Calculated properties

Formula; Symmetry; Case; Method; Remark; Result
monoclinic Ga2O3; -; Cu-on-Ga substitution, charge 0, spin 1, on the Ga site with 6 O at a mean 2.00 Å, about Cs symmetry, nucleus: O with 3 Ga at 1.87 to 2.08 Å and 1 Cu at 1.98 Å, 1.98 Å from the atom with the most spin; HSE06 hybrid DFT; -; "¹⁷O isotropic hyperfine coupling constant -26.3 MHz; A_dip(¹⁷O) (A∥ = A_iso + 2A_dip) -13.1 MHz; ∫(ρ↑ − ρ↓) dV over the atom's Voronoi cell 0.145 electrons; s-projected spin magnetization within the atom's PAW sphere 0.007 electrons; Np↑ − Np↓ in the atom's PAW sphere 0.126 electrons"
α-quartz SiO2; -; Pt-on-Si substitution, charge 0, spin 1, about C2 symmetry, nucleus: O with 2 Si at 1.60 to 1.61 Å, 3.99 Å from the atom with the most spin, mean of 2 alike; HSE06 hybrid DFT; -; "¹⁷O isotropic hyperfine coupling constant -1.24 MHz; A_dip(¹⁷O) (A∥ = A_iso + 2A_dip) -1.01 MHz; ¹⁷O CQ -5.18 MHz; asymmetry parameter of the electric-field-gradient (EFG) tensor 0.30; ∫(ρ↑ − ρ↓) dV over the atom's Voronoi cell 0.010 electrons; Np↑ − Np↓ in the atom's PAW sphere 0.009 electrons"
monoclinic HfO2; P21/c; interstitial Ru, charge +3, spin 1/2, about Ci symmetry, nucleus: O with 1 Ru at 1.98 Å and 3 Hf at 2.19 to 2.22 Å, 1.98 Å from the atom with the most spin, mean of 2 alike; HSE06 hybrid DFT; -; "¹⁷O isotropic hyperfine coupling constant -5.13 MHz; A_dip(¹⁷O) (A∥ = A_iso + 2A_dip) -11.1 MHz; ¹⁷O CQ -3.82 MHz; asymmetry parameter of the electric-field-gradient (EFG) tensor 0.77; ∫(ρ↑ − ρ↓) dV over the atom's Voronoi cell 0.064 electrons; s-projected spin magnetization within the atom's PAW sphere 0.001 electrons"
Si2N2O; Cmc21; Fe on Si's site, charge +1, spin 3/2, about C1 symmetry, nucleus: O with 1 Si at 1.64 Å and 1 Fe at 1.74 Å, 1.74 Å from the atom with the most spin; HSE06 hybrid DFT; the ground state is unsure; "¹⁷O isotropic hyperfine coupling constant -18.7 MHz; A_dip(¹⁷O) (A∥ = A_iso + 2A_dip) -5.54 MHz; ¹⁷O CQ -3.89 MHz; asymmetry parameter of the electric-field-gradient (EFG) tensor 0.36; ∫(ρ↑ − ρ↓) dV over the atom's Voronoi cell 0.177 electrons; s-projected spin magnetization within the atom's PAW sphere 0.007 electrons"